DFT-PBEsol gives CaMg2Sb2 (space group P-3m1) (at 8 GPa) a K0 of 73 GPa.
DFT-PBEsol predicts that scandium tantalum oxide (ScTaO4) (space group P21/c) has a K0 of 208 GPa.
PET-OMat-S (machine-learned potential) predicts that intermetallic Nb2Mo4CuPt (space group Pmmm) has a K0 of 207 GPa.
DFT-PBEsol gives barium zirconium niobium oxide (Ba2ZrNbO6) (space group Fm-3m) a K0 of 174 GPa.
DFT-PBEsol predicts that intermetallic TaMo2 (space group P4/mmm) has a K0 of 259 GPa.
PET-OMat-S+D3(BJ) (machine-learned potential) predicts that LiO4RbTe (space group I-4) has a K0 of 25 GPa.
DFT-PBEsol predicts that AgHg2BSe2S2 (space group Pmn21) has a K0 of 66 GPa.
PET-MAD-S 1.6 (machine-learned potential) gives sodium cadmium tin chloride (Na2CdSnCl6) (space group R3) a K0 of 28 GPa.